DFT results

Within r2SCAN+rVV10, orthorhombic TiTaSi (Fmmm) (partner: Cu(111)) is found to have a DFT (r2SCAN+rVV10) work of adhesion to the copper (111) surface of 4.70 J/m^2 and a Wad/W_coh with Cu(111) (r²SCAN+rVV10) of 1.262.
monoclinic Hf3NiSi3 (C2/m) was studied in r2SCAN+rVV10, where its DFT (r2SCAN+rVV10) work of adhesion to the copper (111) surface equals 2.98 J/m^2, its interfacial energy γ with the copper (111) surface calculated using r2SCAN+rVV10 equals 0.99 J/m^2 and its Wad/W_coh with Cu(111) (r²SCAN+rVV10) equals 0.80.